Simulation summary

Q: What does DFT-r2SCAN give for an In atom (bonded to 6 O; 2.63 Å from the defect) at interstitial H (charge +1; as a hydroxyl; nearest metals In at 2.4 Å, In at 2.6 Å, Ga at 2.9 Å, Ga at 3.0 Å and Zn at 3.2 Å) in InGaZnO<sub>4</sub> in a low-density amorphous state at 5.24 g/cm³ (remark: not checked against measurements; a learned potential made the glass; without the cell's charged background, about 0.2 eV higher per unit of positive charge; with the core hole its sign may differ)?
A: The initial-state In 1s binding-energy shift (relative to its element's mean in the defect-free film) is 0.22 eV and the initial-state In 1s binding-energy shift (relative to the same atom without the defect) is 0.19 eV.